Calculated properties

## AgCd4CuGa2Se8 (Pm, no. 6)
HSE results
calculated band gap: 1.42 eV

## Mn2O6SbV (P21/c, no. 14)
HSE results
remark: not the ground state
shortest interatomic contact: 1.975 Å